First-principles data

Formula & Case & Method & Remark & Theoretical gap between the highest occupied and lowest unoccupied levels of the unreacted thin slab (surface states included) [eV] & Highest occupied level of the slab relative to the vacuum level before the reaction [eV] & E$_{LUMO}$ − E$_{vac}$ of the slab before reaction [eV] & Theoretical band gap of the thin slab at the transition state (surface states included) [eV] \\
\hline
a-SiO$_{2}$ slab with a surface OH concentration of 4.1 per nm² & reaction O-H* + O-Zr(NEt2)3* → (O)2Zr(NEt2)2* + HNEt2 (later ligand exchange; following O-H* + Zr(NEt2)4 → O-Zr(NEt2)3* + HNEt2; the grafted Zr is bonded to one O of the surface), lateral cell size 1.45 nm² & HSE06-D3(BJ)//r2SCAN+rVV10 & one patch of a glass that a learned potential made & 4.68 & -5.84 & -1.16 & 4.89 \\